Computed values

formula, space group, theory, remark, result
Ca₃Pt₈In, #160, r²SCAN, -, indium electric field gradient (Vzz) 0.52 ×10²¹ V/m²; In quadrupolar asymmetry parameter ηQ 0.00; abs(CQ) for In 9.65 MHz; In NQR frequency ν_NQR (highest line) 1.61 MHz
AlTa₆C₃S₆, #12, r²SCAN, -, ε′(633 nm) 6.7; imaginary permittivity ε″ at 633 nm 5.9
Zr₂Rh₂In, #127, r²SCAN, -, formation energy from the elements -0.79 eV/atom
La₅MgAg₄, #123, r²SCAN, -, ρλ along the worst axis 20.6 ×10⁻¹⁶ Ω m²; degree of spin polarization of the current -9 %
LiInNpCl₆, #163, r2SCAN+rVV10, -, n-type DOS effective mass 16 mₑ; effective DOS Nc (T = 300 K) 1.6e+21 cm⁻³; ΔE to next CB (same spin) 0.00 eV; energy distance to the bottom of the conduction band of opposite spin 0.54 eV; mh* 1.4 mₑ; mh* (DOS) 1.0 mₑ
Ta₆RhPt₅, #71, r²SCAN, -, "CIELAB lightness L* 82; a* (CIELAB colour) -1; CIELAB b* (+ yellow, − blue) 4; C* value in CIELAB color space 4"
Ba₂GeSe₄, #40, r2SCAN+rVV10, -, me*[001] 0.42 mₑ; effective mass of electrons along the crystallographic a axis 0.52 mₑ; electron m* (∥ b) 0.72 mₑ
Y₂Pt₁₂Si₇, #147, r²SCAN, "metallic, and in good metals electrons carry most of the heat", "Pugh's ratio B/G 3.26; longitudinal sound velocity vL 4.54 km/s; transverse elastic wave velocity vt 2.12 km/s; average acoustic velocity 2.38 km/s; TD 283 K; κL,min 0.77 W m⁻¹ K⁻¹"
RhPtSn, #194, r²SCAN, -, formation energy from the elements -0.37 eV/atom
Mn₂ScO₄, #74, r2SCAN+U, -, elastic stiffness constant C11 256 GPa; elastic stiffness constant C12 88.6 GPa; elastic stiffness constant C13 113 GPa; elastic stiffness constant C22 271 GPa; elastic stiffness constant C23 116 GPa; elastic stiffness constant C33 178 GPa
Li2WSi2O7, P-1, r2SCAN+U, -, E(VB) − E(VB−1) in the spin channel of the valence-band maximum 0.48 eV
ScRu2Si, Cmcm, r²SCAN, -, ε′(633 nm) 3.5; imaginary permittivity ε″ at 633 nm 17
BaSrPtO₃, #12, r2SCAN shifted to the HSE06 gap, -, "refractive index for 589 nm light polarised parallel to the c-axis 2.29; RI (589 nm, ⊥ bc plane) 2.39; refractive index n along [010] at λ = 589 nm 2.55"
Ca₁₃Pt₂, #2, r²SCAN, -, ρλ along the worst axis 33.3 ×10⁻¹⁶ Ω m²
TaV₆W₅, #71, r²SCAN, -, elastic stiffness constant C44 36.3 GPa; elastic stiffness constant C55 84.5 GPa; elastic stiffness constant C66 39.6 GPa
Sr3AgAl3Ge2, P-62m, r²SCAN, -, silver 4d occupation number per atom 9.7; mean energy of the filled silver 4d states measured from the Fermi level -5.33 eV; aluminum 3p occupation number per atom 2.4; mean energy of the filled aluminum 3p states measured from the Fermi level -2.60 eV; germanium 4s occupation number per atom 1.5; mean energy of the filled germanium 4s states measured from the Fermi level -8.12 eV